Calculated properties

According to HSE06, PaRb$_2$S$_3$ [C2/m] has a computed energy band gap of 2.5 eV.
At the HSE06 level, Ba2TaWO6 [Fm-3m] shows a computed energy band gap of 0.8 eV.
According to r2SCAN, CuRbS$_4$ [P2$_1$2$_1$2$_1$] has a computed energy band gap of 1.9 eV.
According to HSE06, LiTeI$_4$ [Cccm] has a computed energy band gap of 0.0 eV.
According to HSE06, Cu$_2$Ba$_2$SbAs [P$\bar{6}$m2] has a computed energy band gap of 0.0 eV.
At the r2SCAN+rVV10 level, PaMg$_2$Rb$_3$Se$_6$ [C2/m] shows a computed energy band gap of 1.9 eV.
At the HSE06 level, TlTaOBr2Cl2 [C2] shows a computed energy band gap of 2.4 eV.
At the HSE06 level, SnMn$_2$LiO$_6$ [P1] shows a computed energy band gap of 1.2 eV.
According to r2SCAN, PtRhLaGe$_2$ [P4/nmm] has a computed energy band gap of 0.0 eV.
At the HSE06 level, C$_{12}$H$_{12}$BrNO$_5$ [P2$_1$] shows a computed energy band gap of 3.2 eV.
At the HSE06 level, InRbCsBr$_3$ [Cmmm] shows a computed energy band gap of 1.0 eV.
According to HSE06, Rb3Tl3MgBr8 [R-3m] has a computed energy band gap of 4.3 eV.
At the r2SCAN level, Al$_2$ZnPdLa [Imm2] shows a computed energy band gap of 0.0 eV.
According to r2SCAN, SnZn$_2$Rh$_4$Hf [P4/mmm] has a computed energy band gap of 0.0 eV.
According to HSE06, RuLa$_4$Se$_2$S [P2/m] has a computed energy band gap of 0.0 eV.
At the HSE06 level, NaInNpCl6 [P-31c] shows a computed energy band gap of 2.0 eV.
At the HSE06 level, Na5CoO2Te [P4/mmm] shows a computed energy band gap of 2.6 eV.
According to GW (G0W0@r2SCAN), NbInB$_2$O$_6$ [Pmn2$_1$] has a computed energy band gap of 4.5 eV.
At the r2SCAN level, ZnMg$_2$AsN [P4/mmm] shows a computed energy band gap of 0.2 eV.
At the HSE06 level, YPtBi [F-43m] shows a computed energy band gap of 0.0 eV.
According to HSE06, Zn$_2$Rh$_4$FeSi [P4/mmm] has a computed energy band gap of 0.0 eV.
At the HSE06 level, ScYBa$_3$S$_6$ [R$\bar{3}$c] shows a computed energy band gap of 3.0 eV.
At the HSE06 level, V$_{10}$SrO$_{15}$ [Cmce] shows a computed energy band gap of 1.8 eV.
According to r2SCAN+rVV10, C$_8$H$_6$N$_2$O$_4$ [C222$_1$] has a computed energy band gap of 2.7 eV.
According to r2SCAN, AgIrCa$_2$ [P4/mmm] has a computed energy band gap of 0.0 eV.
According to r2SCAN, Al$_2$Pt$_3$Nb [P4/mmm] has a computed energy band gap of 0.0 eV.
According to HSE06, Ce$_2$NaKBr$_8$ [P2/m] has a computed energy band gap of 4.7 eV.
At the HSE06 level, LiPaN2 [I41/amd] shows a computed energy band gap of 2.9 eV.
According to HSE06, RhAcF$_7$ [P2$_1$] has a computed energy band gap of 2.3 eV.
At the r2SCAN level, SrMgZn3 [P42/mmc] shows a computed energy band gap of 0.0 eV.
At the HSE06 level, KAg5S3 [P-62c] shows a computed energy band gap of 1.2 eV.
At the HSE06 level, C$_6$H$_8$Cl$_2$O$_4$Pb$_2$ [P2$_1$/c] shows a computed energy band gap of 5.0 eV.